[DFT-r2SCAN] InGaZnO4 in the amorphous phase, O atom (bonded to 3 In, 1 Ga and 1 Zn; 3.89 Å from the defect) at interstitial H (charge +1; as a hydroxyl; nearest metals Zn at 2.2 Å, Ga at 2.4 Å, In at 2.7 Å, Ga at 2.8 Å and In at 2.9 Å) (remark: not checked against measurements; a learned potential made the glass; without the cell's charged background, about 0.2 eV higher per unit of positive charge; with the core hole its sign may differ): ΔE_B(O 1s, initial state) with respect to the pristine-film O average = 0.24 eV, change in the atom's initial-state O 1s binding energy on introducing the defect = 0.15 eV